[BEEF-vdW] Co3 Fe7 Ni3 Pd1 (P4mm), +3.6% shear, axes [001] and [100]: electronic DOS in a window of about ±0.4 eV centered on the Fermi energy = 0.905 states/eV per atom, spin polarization near the Fermi level = -59.46 %, largest on-site spin moment = 2.764 μB
[r2SCAN-L] S3 Se1 Ti1 W1 (P3m1), constrained to the NbWS₃Se lattice: electronic DOS in a window of about ±0.4 eV centered on the Fermi energy = 0.284 states/eV per atom
[optB86b-vdW] Al6 Cu1 Rh5 (Cmmm): electronic DOS in a window of about ±0.4 eV centered on the Fermi energy = 0.387 states/eV per atom
[MS0] Ni9ZnBi2 (P4/mmm): electronic DOS in a window of about ±0.4 eV centered on the Fermi energy = 0.579 states/eV per atom, spin polarization near the Fermi level = -20.92 %, largest on-site spin moment = 0.740 μB
[DFT-PBEsol] Zr3Co4Ge4 (Immm): electronic DOS in a window of about ±0.4 eV centered on the Fermi energy = 0.741 states/eV per atom
[HISS] Nb15 Ti1 (Pm3̄m), (110)-plane biaxial strain: +0.8%: electronic DOS in a window of about ±0.4 eV centered on the Fermi energy = 1.163 states/eV per atom, energy difference ΔE with respect to the unstrained lattice = 0.170 meV atom⁻¹, average in-plane stress (σxx + σyy)/2 (tensile > 0) = 0.617 GPa
[DFT (r2SCAN)] Co6 Ge4 Pt1 (P3m1), (0001)-plane biaxial strain: +3% (remark: doubtful: this method may have relaxed the cell to another structure than the given one): electronic DOS in a window of about ±0.4 eV centered on the Fermi energy = 0.547 states/eV per atom, spin polarization near the Fermi level = -33.12 %, largest on-site spin moment = 1.988 μB, energy difference ΔE with respect to the unstrained lattice = -2.017 meV atom⁻¹, average in-plane stress (σxx + σyy)/2 (tensile > 0) = 3.881 GPa
[N12] Hf1 P4 Zr3 (P3̄m1), +3.38% shear, axes [112̄0] and [11̄00]: electronic DOS in a window of about ±0.4 eV centered on the Fermi energy = 0.300 states/eV per atom
[BEEF-vdW] C4 Hf5 N2 Zr1 (C2/m): electronic DOS in a window of about ±0.4 eV centered on the Fermi energy = 0.168 states/eV per atom
[DFT (r2SCAN)] Nb11 Ti1 (Cmmm), -3% uniaxial strain parallel to [100]: electronic DOS in a window of about ±0.4 eV centered on the Fermi energy = 1.378 states/eV per atom
[DFT (LDA)] Ag2 Au1 Cu3 Zn8 (Pm) (remark: doubtful: the cell's symmetry or starting geometry may have kept it from a lower structure): electronic DOS in a window of about ±0.4 eV centered on the Fermi energy = 0.249 states/eV per atom
[r2SCAN+rVV10] Se6 Ti5 (R3̄m): electronic DOS in a window of about ±0.4 eV centered on the Fermi energy = 0.925 states/eV per atom
[DFT-PBEsol] Fe8 Mn1 Pd4 Pt3 (P4mm): electronic DOS in a window of about ±0.4 eV centered on the Fermi energy = 0.827 states/eV per atom, spin polarization near the Fermi level = -28.38 %, G_VRH = 96.98 GPa, Young's modulus (Voigt–Reuss–Hill average) = 250.9 GPa, elastic stiffness constant C11 = 394.2 GPa, elastic stiffness constant C12 = 72.15 GPa
[HISS] Nb2Mn3Rh (P63/mmc) (remark: doubtful: it relaxed to a cell whose proportions differ from the given one's by over 8%): electronic DOS in a window of about ±0.4 eV centered on the Fermi energy = 0.477 states/eV per atom
[DFT (LDA)] Mn2Ge (P63/mmc), no spin: electronic DOS in a window of about ±0.4 eV centered on the Fermi energy = 1.887 states/eV per atom
[DFT (r2SCAN)] Ga2 Ge1 Si1 V12 (Fm3̄): electronic DOS in a window of about ±0.4 eV centered on the Fermi energy = 1.261 states/eV per atom